DFT results

- 4H-carborundum: SCAN (remark: doubtful: it includes the strain energy of another functional's geometry) formation enthalpy -0.34 eV/atom; vs experiment: formation enthalpy -66.6 kJ/mol (4H)
- GaInSc₂N₄ [P4/mmm, #123]: SevenNet-0 (machine-learned potential) volume 11.5 Å³ per atom
- L10 GaTi: PET-OMAD-S (machine-learned potential) volume 15.1 Å³ per atom
- MgGe₃O₇ [C2, #5]: PBEsol electron effective mass m* 0.30 m_e
- ordered Mg₀.₂₅Zn₀.₇₅O [P3m1, #156], +1.5% biaxial strain in the (0001) plane: PBE+D4 electron effective mass m* 0.20 m_e
- bcc wolfram, +1.5% biaxial strain in the (110) plane, other dimensions held: PET-MAD-S 1.6 (machine-learned potential) strain energy 11.68 meV atom⁻¹, average of the two in-plane principal stresses (tension taken as positive) 7.663 GPa
- AlScGaInSe₆ [Cm, #8]: PBE volume 24.3 Å³ per atom
- Sn₃BaO₄ [Cm, #8]: r²SCAN+rVV10 (remark: doubtful: it includes the strain energy of another functional's geometry) formation enthalpy -1.68 eV/atom